Calculated properties

In<sub>2</sub>Ga<sub>2</sub>S<sub>3</sub>Se (#156), neutral antisite Se on the Ga sublattice (SeGa) (site 2 of 2), 32-atom supercell, elemental reference states by PBE+D3(BJ) => E<sub>form</sub> 2.5 eV
chalcopyrite AgGaS<sub>2</sub> (110) (#122), thickness t = 6.0 Å by DFT (PBEsol) => ionization potential 6.0 eV
SnGeO<sub>4</sub> (001) (#14), thickness t = 10.2 Å by DFT (PBEsol) => calculated band gap 1.0 eV
Ti2CN (P4/mmm), (110) surface, 8.6 Å film by DFT (PBE) => surface energy 1.4 J m-2
CaAg (001) (#63), thickness t = 4.7 Å by MACE-MPA-0 (machine-learned potential) => surface energy 0.6 J m-2
SrMg<sub>2</sub>Sb<sub>2</sub> (#164), neutral antisite Sr on the Mg sublattice (SrMg), 30-atom simulation cell by DFT (PBE) => avg. 1NN radial relaxation around the defect (+ outward, − inward) 0.198 angstrom, displacement d<sub>max</sub> of the most displaced host atom 0.215 angstrom
CuPt-ordered InGaSb2 (R3m), (11-20) surface, 6.7 Å film by DFT (PBEsol) => nearest-neighbor distance averaged over all atoms 2.692 angstrom, extent of the slab's atomic coordinates along the surface normal 5.171 angstrom, minimum nearest-neighbour distance 2.633 angstrom
W<sub>3</sub>MoSi<sub>8</sub> (#12), neutral H in an interstitial position (H<sub>i</sub>), 36-atom simulation cell by RPBE => average DOS within approximately ±0.4 eV of the Fermi level 0.131 states/eV per atom
Rb<sub>5</sub>CuSe<sub>3</sub> (#157), Te dopant on a Se site (TeSe), 1-in-9 replacement by r2SCAN+D4 (remark: doubtful: it includes the strain energy of another functional's geometry) => substitution energy E<sub>sub</sub> 0.3 eV
SnGeSi<sub>14</sub> (#111), neutral vacancy on the Si sublattice (VSi) (site 1 of 5), 32-atom simulation cell by DFT (PBE) => calculated E<sub>gap</sub> (HOMO-LUMO) 0.000 eV
GaAl4As3Sb2 (Cm), neutral Al interstitial, 30-atom cell by PBE+D3 => calculated E<sub>gap</sub> (HOMO-LUMO) 0.000 eV
ZrTiSi2 (Pmc21) by r2SCAN meta-GGA => formation energy per atom -0.9 eV atom⁻¹
rutile-type SiO<sub>2</sub>, N dopant on an O site (NO), 1-in-16 replacement by r2SCAN meta-GGA => cell parameter a 4.196 angstrom, cell length c 2.680 angstrom, mean dopant–neighbour distance over the 3 closest atoms 1.808 angstrom, per-atom volume change ΔV/V<sub>0</sub> 0.916 %
Ti2SiO6 (C2) by DFT (PBE) => ρ<sub>calc</sub> 2.257 g/cc, nearest-neighbor distance averaged over all atoms 1.717 angstrom, cell parameter a 9.409 angstrom, unit-cell parameter b 5.648 angstrom, cell length c 6.085 angstrom, conventional-cell β 90.35 degrees
InTaS2Se2 (P21/c), (001) surface, 6.3 Å film by r2SCAN meta-GGA => ionization potential 6.0 eV
K2NaCl3 (P-3m1), neutral Na vacancy, under -1.2% of biaxial strain in the (0001) plane ({111} on the underlying cubic axes), 24-atom cell by DFT-LDA => total magnetic moment per cell 0.994 Bohr magnetons, maximum site-projected spin moment 0.149 Bohr magnetons
Mg5ZnO6 (C2/m), neutral O vacancy (next to 4 Mg and 2 Zn), 24-atom cell, from the pure elements by MACE-MPA-0 (machine-learned potential) => E<sub>form</sub> 6.0 eV
Co<sub>2</sub>Ni<sub>3</sub> (001) (#71), thickness t = 6.1 Å by DFT (PBEsol) => WF 4.4 eV
chalcopyrite CdGeAs<sub>2</sub> (110), thickness t = 16.8 Å by r2SCAN meta-GGA => nearest-neighbor distance averaged over all atoms 2.475 angstrom, extent of the slab's atomic coordinates along the surface normal 15.79 angstrom, minimum nearest-neighbour distance 2.325 angstrom
FeSiO<sub>3</sub> (001) (#15), thickness t = 9.9 Å by PBE0 => maximum site-projected spin moment 3.574 Bohr magnetons
CoPd, (100)-oriented film, t<sub>film</sub> ≈ 8 Å, surface ∥ parent {110}_cubic, outermost Pd → Cu by DFT (PBEsol) => calculated band gap 0.0 eV
MgZnO2 (R3m), (11-20) surface, 8.2 Å film by r2SCAN meta-GGA => ionization potential 5.8 eV
C15 ZrV<sub>2</sub>, neutral H in an interstitial position (H<sub>i</sub>), 24-atom supercell, V-rich conditions by RPBE (remark: doubtful: it includes the strain energy of another functional's geometry) => E<sub>form</sub> -0.7 eV
Hf<sub>2</sub>S (10-10) (#194), thickness t = 5.9 Å by vdW-DF-cx (remark: doubtful: it includes the strain energy of another functional's geometry) => surface energy 2.5 J m-2